* free-standing ZrO$_{2}$ slab (parent phase: non-polar orthorhombic Pbcn, orientation: (100), cation layers: 6), hkl for a 5.0 × 5.6 × 5.2 Å cell, adsorbate-free, in-plane cell optimized, areas quoted as cleaved: r2SCAN+rVV10 (remark: not checked against measurements; the Pbcn crystal isn't quite a minimum; the film left that phase as it relaxed, and what it became depends on the search) spacing between cation layers 1 and 2 (counted from the face with the higher vacuum level) 2.549 Å, spacing between cation layers 2 and 3 (counted from the face with the higher vacuum level) 2.715 Å, spacing between cation layers 3 and 4 (counted from the face with the higher vacuum level) 2.372 Å, spacing between cation layers 4 and 5 (counted from the face with the higher vacuum level) 2.725 Å, spacing between cation layers 5 and 6 (counted from the face with the higher vacuum level) 2.305 Å
* substrate-free HfO$_{2}$ film 6 cation layers thick, cut parallel to the (101) plane of the tetragonal P42/nmc crystal, planes indexed using lattice constants 3.6, 3.6, 5.2 Å, after adsorption of 2 H$_{2}$O on each face of the 45 Å² cell: r2SCAN+rVV10 (remark: not checked against measurements; sensitive to the arrangement of H) spacing between cation layers 1 and 2 (counted from the face with the higher vacuum level) 2.959 Å, spacing between cation layers 2 and 3 (counted from the face with the higher vacuum level) 2.945 Å, spacing between cation layers 3 and 4 (counted from the face with the higher vacuum level) 2.940 Å, spacing between cation layers 4 and 5 (counted from the face with the higher vacuum level) 2.942 Å, spacing between cation layers 5 and 6 (counted from the face with the higher vacuum level) 2.956 Å
* substrate-free Hf$_{0.5}$Zr$_{0.5}$O$_{2}$ film with a thickness of 4 cation layers, cut parallel to the (100) plane of the polar Pca21 crystal, 2 H$_{2}$O adsorbed for every 26 Å² of each face, alternately stacked Hf and Zr planes, polar direction parallel to c: r2SCAN+rVV10 (remark: not checked against measurements) spacing between cation layers 1 and 2 (counted from the polarization's positive face) 2.629 Å, spacing between cation layers 2 and 3 (counted from the polarization's positive face) 2.627 Å, spacing between cation layers 3 and 4 (counted from the polarization's positive face) 2.647 Å